## defect chalcopyrite zinc aluminum telluride
r²SCAN results
magnetic moment per atom: 0.00 μB/atom

## alpha-cupric molybdate
r²SCAN+U results
remark: the magnetic order is undecided
magnetic moment per atom: 0.17 μB/atom

## LiGa6Si in R-3m
r²SCAN results
magnetic moment per atom: 0.00 μB/atom

## Sr4ONH2 in R-3m
r²SCAN+rVV10 results
remark: the magnetic order is undecided
magnetic moment per atom: 0.12 μB/atom

## Tl2SbTe in Fm-3m
r²SCAN results
magnetic moment per atom: 0.00 μB/atom

## CsSrBi in P4/nmm
r²SCAN results
magnetic moment per atom: 0.00 μB/atom

## SrFeP2O7 in P2_1/c
r²SCAN+U results
magnetic moment per atom: 0.00 μB/atom

## YZr2Pt2AuSb4 in I-42d
r²SCAN results
magnetic moment per atom: 0.00 μB/atom

## BeCdAs4 in Pc
r²SCAN+rVV10 results
magnetic moment per atom: 0.00 μB/atom

## Ca2YSi5 in Amm2
r²SCAN+rVV10 results
magnetic moment per atom: 0.00 μB/atom

## Na2YS2 in P-3m1
r²SCAN results
magnetic moment per atom: 0.00 μB/atom

## Au3Ga in Cmce
r²SCAN results
magnetic moment per atom: 0.00 μB/atom